Simulation summary

r²SCAN run on Sr2CaTi3O9 (P4/mmm) finished: occupation n_3d per Ti atom = 2.0, Ti 3d-band center vs. VBM (occupied states) = -3.49 eV, occupation n_2p per O atom = 5.1, O 2p-band center vs. VBM (occupied states) = -2.37 eV
r²SCAN run on ZrNb2AlB8 (P6/mmm) (remark: metallic, and in good metals electrons carry most of the heat) finished: bulk/shear modulus ratio = 1.40, speed of sound (longitudinal) = 9.03 km/s, transverse speed of sound = 5.46 km/s, Debye sound velocity vD = 6.04 km/s, T_Debye = 854 K, theoretical minimum κL = 2.5 W/m-K
r²SCAN run on LiWPt6 (P4/mmm) finished: NN Pt–Pt separation = 2.73 Å, minimum tungsten–platinum bond distance d_min = 2.73 Å, minimum lithium–platinum bond distance d_min = 2.76 Å
r²SCAN run on CuFeIrS4 (Imma), 193Ir Mössbauer spectrum finished: δIS (Ir, rel. to Ir metal) = -0.53 mm/s
r²SCAN run on Nb14S5 (Pnma) finished: L* (CIELAB colour) = 80, colour parameter a* = 1, b* = 3, CIELAB chroma C* = 3
r²SCAN run on Ni2RhB (Cmcm) finished: real permittivity ε′ at 633 nm = -12, ε2 at 633 nm = 21
r²SCAN run on ScZrAu2Zn2 (P-3m1) finished: mean Bader basin volume V_Bader of Sc = 11.2 Å³, mean Bader basin volume V_Bader of Zr = 15.0 Å³, mean Bader basin volume V_Bader of Au = 25.3 Å³, mean Bader basin volume V_Bader of Zn = 14.8 Å³
r2SCAN+rVV10 run on Ba2Sr5Sb3O2 (I4/mmm) finished: modulus of rigidity (G) = 24.6 GPa, E = 62.0 GPa, Poisson's ratio = 0.26, calculated density = 5.09 g/cm^3, bulk modulus B = 42.6 GPa, universal elastic anisotropy index = 0.40
r²SCAN run on Ta6NbAl (Cmmm) finished: minimum tantalum–niobium bond distance d_min = 2.77 Å, NN Ta–Ta separation = 2.84 Å, minimum tantalum–aluminum bond distance d_min = 2.85 Å
r²SCAN run on CoPt6Al (P4/mmm) finished: C11 = 334 GPa, C12 = 203 GPa, C13 = 201 GPa, C33 = 336 GPa, C44 = 110 GPa, C66 = 110 GPa
r²SCAN run on Ta11Nb4B20 (Immm) finished: interband ε2 at 3 eV = 15, interband ε2 at 5 eV = 11
r²SCAN run on La3Cd2As6 (C2/m) finished: modulus of rigidity (G) = 41.4 GPa, E = 104 GPa, Poisson's ratio = 0.25, calculated density = 6.63 g/cm^3, bulk modulus B = 70.2 GPa, universal elastic anisotropy index = 0.21
r2SCAN+rVV10 run on Sn6SbTe3Se2 (C2/m) finished: occupied Se 4p band center relative to the Fermi level = -3.28 eV
r²SCAN run on K2Na2IrO4 (P21/c) finished: n-type DOS effective mass = 21 m_0, effective density of states at the conduction band edge at 300 K = 2.3e+21 cm⁻³, energy distance to the next-lowest conduction band with the same spin orientation = 0.00 eV, valence band DOS mass = 24 m_0, effective density of states in the valence band at 300 K = 3e+21 cm⁻³, spacing between the uppermost valence band and the next one of like spin = 0.00 eV
r2SCAN+rVV10 run on C20H32Cl9In3P4 (P1) finished: C11 = 18.6 GPa, C12 = 5.9 GPa, C13 = 7.5 GPa, C22 = 22.9 GPa, C23 = 6.2 GPa, C33 = 14.1 GPa
r2SCAN+rVV10 run on InAl2Sb3 (Cc) finished: n-type DOS effective mass = 0.74 m_0, effective density of states at the conduction band edge at 300 K = 1.6e+19 cm⁻³, CB1–CB2 separation = 0.01 eV, mh = 0.39 m_0, valence band DOS mass = 1.2 m_0, effective density of states in the valence band at 300 K = 3.1e+19 cm⁻³